Calculated properties

HSE06 gives Se on the S site in Ag$_{2}$HgSnS$_{2}$Te$_{2}$ in #5 (1 in 8) a calculated widest gap near the Fermi level of 0.575 eV and a calculated gap between filled and empty levels of 0.575 eV.
HISS gives a neutral H interstitial in Ba2Mg2Sb3 in P-1 (28-atom cell) a calculated widest gap near the Fermi level of 0.480 eV, a calculated gap between filled and empty levels of 0.480 eV, a net spin moment of the cell of 1 μB and a largest spin moment on one atom of 0.184 μB.
HSE06 gives the neutral Li interstitial in CsYCdBr$_{6}$ in #149 (27-atom cell) (remark: doubtful: the cell's symmetry or starting geometry may have kept it from a lower structure) a calculated widest gap near the Fermi level of 4.456 eV and a calculated gap between filled and empty levels of 0.000 eV.
r²SCAN gives CrF$_{5}$ in #57 a calculated widest gap near the Fermi level of 1.061 eV and a calculated gap between filled and empty levels of 0.574 eV.